First-principles data

* the reaction Cu(Cp)* → Cu(cyclo[CCHCHCHCH])* + H* on Al-terminated θ-CuAl2(001): rev-vdW-DF2 (remark: this method puts whole depositions too far uphill) reaction energy E_rxn, non-interacting separate adsorbates 0.10 eV
* SiH₃N(CH₃)₂ on Si-terminated NbSi₂(101̄2): detailed balance with unit sticking on optB88-vdW//rev-vdW-DF2 (remark: the same calculation in rev-vdW-DF2 missed its lab check on binding energies; some starts fell apart, so it may be short-lived) log10 of the thermal desorption rate constant k_des in s⁻¹ at 200 °C 3.3, log10 of the thermal desorption rate constant k_des in s⁻¹ at 300 °C 6.0, log10 of the thermal desorption rate constant k_des in s⁻¹ at 400 °C 7.9